With r2SCAN+rVV10, we obtain for TlSnSbSe3 (space group P63) a shear modulus G of 10 GPa and an elastic modulus of 26 GPa.
Calculations on AuDyGa (space group Pnma, orthorhombic) with PBE yield a shear modulus G of 46.3 GPa and an elastic modulus of 119 GPa.
Calculations on HfPt<sub>2</sub> (space group I4/mmm, tetragonal) with r2SCAN yield a shear modulus G of 58 GPa and an elastic modulus of 160 GPa.
Calculations on B<sub>2</sub>GaV<sub>2</sub> (space group Pmmn, orthorhombic) with r2SCAN yield a shear modulus G of 153 GPa and an elastic modulus of 368 GPa.